Computed values

GaN (wurtzite), Li content 4.17% and Hf content 8.33% of cation sites (zero external stress, random alloy modelled by one Ga42Hf4Li2N48 SQS) was studied in DFT (PBEsol) (remark: the same calculation in r2SCAN+rVV10 missed its lab check), where its in-plane optical dielectric constant (perpendicular to c) equals 6.03 and its ε∞ parallel to c equals 6.24.
a Pca2_1 ZrO2 (011) slab in vacuum (4 cation layers) (polar c axis, OH⁻ groups added to the positive face and H⁺ ions to the negative face, 1 of each per 38 Å² surface cell) was studied in r2SCAN+rVV10 (remark: the same calculation in HSE06 missed its lab check; sensitive to the arrangement of H; the k-mesh can miss a band edge), where its ionisation energy I from bulk Ev at the surface with positive bound charge equals 7.16 eV and its ionization energy from the bulk VBM at the negative polar surface equals 6.11 eV.
trifluoroacetylacetone (enol) adsorbed on Si0.5Ge0.5(100)-(2×1), with one H on each dimer atom (undissociated, 0.82 molecules/nm²) was studied in HSE06-D3//r2SCAN+rVV10 (remark: not checked against measurements; one random arrangement of the alloy; at best metastable, as a reacted form is lower in r2SCAN+rVV10), where its binding energy to the surface (negative if bound) equals -0.43 eV.
An In atom (neighbours O at 2.05, 2.10, 2.14, 2.16, 2.41 and 2.60 Å; nearest metal Zn at 2.91 Å; 3.26 Å from the defect) at interstitial H (charge +1; as a hydroxyl; nearest metals Zn at 2.3 Å, In at 2.5 Å, Zn at 2.8 Å, In at 2.9 Å and Zn at 3.1 Å) in amorphous InGaZnO4 quenched at 270 K/ps was studied in HSE06 on r2SCAN geometries (remark: such values missed their lab check, which had only other elements; a learned potential made the glass), where its indium-115 quadrupolar coupling C_Q equals -147 MHz and its EFG asymmetry parameter η equals 0.42.
Within transition-state theory on HSE06-D3(BJ)//r2SCAN+rVV10, trimethylindium adsorbed on a full inhibitor layer of (dimethylamino)trimethylsilane (bound by SiMe3(NMe2) + H* → SiC3H9* + C2H7N; 2.8 per nm²) on non-crystalline SiO2 with 4.1 surface OH groups per square nanometer (in-plane cell area 1.45 nm², pressure of the gas 10 Pa) (remark: not checked against measurements; one patch of a glass that a learned potential made; the slab has a lower form; with estimated vibrations) is found to have a lg θeq for molecular adsorption at 250 °C, with no reactions considered of -7.3.
Argon trapped by the nickel vacancy in NiAl (space group Pm-3m) (Ar surrounded by 8 Al and 6 Ni, including the cost of creating the vacancy, relative to gas-phase Ar and pure elemental Ni) was studied in r2SCAN meta-GGA (remark: not checked against measurements), where its solution energy without ZPE correction equals 8.57 eV and its E_sol (with ZPE) equals 8.61 eV.
a single gas-phase pair of neutral Cd and Cs atoms (b = 0 trajectory on the lowest electronic state found, as a function of relative translational energy) was studied in scalar-relativistic LDA (remark: not checked against measurements), where its minimum internuclear distance at a collision energy of 1 eV equals 2.692 Å, its minimum internuclear distance at a collision energy of 3 eV equals 2.303 Å, its minimum internuclear distance at a collision energy of 10 eV equals 1.904 Å, its minimum internuclear distance at a collision energy of 30 eV equals 1.576 Å, its minimum internuclear distance at a collision energy of 100 eV equals 1.253 Å and its minimum internuclear distance at a collision energy of 300 eV equals 0.996 Å.
Within r2SCAN meta-GGA, C_O-Sn_Ga in β-Ga2O3 (space group C2/m) (charge state -1, 4-fold coordinated O site and 6-fold coordinated Ga site, C1 symmetry) is found to have an average C–Ga bond length over 2 bonds to the defect C of 1.902 Å and a net integrated spin magnetization of 0 μ_B.
Within DD-r2SCAN, interstitial Ti in monoclinic HfO2 (space group P21/c) (net spin 1 μB at charge +3 and 0 μB at charge +2) (remark: the spin is unsure; a lower electronic state was found; the host also self-traps holes; such values missed their lab check) is found to have a vertical emission energy for radiative hole capture at charge state +2 of 2.75 eV and a vertical excitation energy from the VBM to the defect level, initial charge state +3 of 4.73 eV.
Within r2SCAN-D4//ωB97X-D3(BJ), the gas-phase dissociative ionization e⁻ + IrCp(PMe3) → Ir(PMe3) + Cp⁺ + 2 e⁻ (remark: not checked against measurements) is found to have a thermodynamic threshold energy at 0 K of 11.35 eV.
The reaction AsH3(g) + H* → AsH2* + H2(g) (exchange with a surface group; the two bonds swap partners) at a surface Si atom that is rebonded to a step on hydrogen-covered silicon (001)-2×1 surface containing rebonded SB steps (4.73 nm² simulation cell) was studied in transition-state theory on rev-vdW-DF2//r2SCAN+rVV10 (remark: not checked against measurements; a lower path may exist), where its log10 of the reaction rate per free site in s⁻¹ from the gas at 1 Torr and 400 °C equals -9.8, its log10 of the reaction rate per free site in s⁻¹ from the gas at 1 Torr and 600 °C equals -6.8, its log10 of the reaction rate per free site in s⁻¹ from the gas at 1 Torr and 800 °C equals -4.9, its log10 of the reaction rate per free site in s⁻¹ from the gas at 1 Torr and 1000 °C equals -3.5 and its log10 of the rate coefficient in s⁻¹ for crossing the barrier out of the adsorbed state at 400 °C equals -2.2.
A surface Ru atom (bonded to 9 Ru, and to 2 O of the adsorbate; 1.3 Å below the adsorbate-free surface's top heavy atom) beside intact adsorbed RuO4 on O(2×2)/Ru(0001) surface with hcp-site O at 1/4 ML coverage (surface coverage 0.99 nm⁻²) was studied in PBEsol ΔSCF on r2SCAN+rVV10 geometries (remark: its lab check passed, but had no case like this; partly dissociated, with a bond stretched by over 18%; at best metastable, as a reacted form is lower), where its Ru 3d5/2 binding energy (referenced to the Fermi level, calibrated to one measured line) equals 279.88 eV and its Ru 3d5/2 binding energy shift relative to the substrate peak equals -0.11 eV.
Within RPBE + transition-state theory with r2SCAN vibrations, the Si vacancy on Si-terminated C54 TiSi2(111) (top atoms shifted to the lowest form found in the cut's own cell, with a the shortest axis and c the longest) (remark: the same calculation in r2SCAN missed its lab check on pure metals' adatoms; its lowest form is 2 × Si vacancy plus Si adatom; a lower path may exist; a lower form of the defect may exist; the path runs obliquely to this direction) is found to have a log10 of the defect diffusion coefficient in cm²/s at 300 °C perpendicular to [-110] of -8.7, a log₁₀ δD (surface mass transport, cm³/s, 100 °C, across [-110], stoichiometric) of -27.2, a log₁₀ δD (surface mass transport, cm³/s, 300 °C, across [-110], stoichiometric) of -21.0 and a log₁₀ δD (surface mass transport, cm³/s, 400 °C, across [-110], stoichiometric) of -19.2.
the gas-phase dissociation dmp → (CH3)2NCH2CH2 + CH2 (parent molecule: 3-dimethylaminopropyl radical) was studied in r2SCAN-D4//ωB97X-D3(BJ) (remark: not checked against measurements), where its bond dissociation energy (BDE) at 0 K equals 3.95 eV.
Within DD-RSH-CAM + a hydrogenic model with r2SCAN's band mass, a Si_Al center in InAl7N8 (space group Cm) (atomically ordered alloy, substitution at the 4b Wyckoff site, 4 neighbouring N atoms, average site–N distance 1.89 Å) (remark: this method missed its lab check) is found to have a charge-state transition level (+1/0) referenced to the VBM of 5.17 eV and a charge-state transition level (+1/0) under the CBM of 0.05 eV.
a free-standing (110) film of 3 cation layers cut from rock salt (Fm-3m) AlN (bare) was studied in r2SCAN on r2SCAN+rVV10 geometries (remark: not checked against measurements; unsure, as the film's gap is nearly or fully closed in r2SCAN+rVV10), where its surface energy γ (mean of both faces) equals 3.89 J/m², its energy difference ΔE relative to the bulk P63mc wurtzite polymorph equals 2188.8 meV per cation and its absolute electrostatic potential energy difference between the vacuum regions on either side of the slab equals 0.00 eV.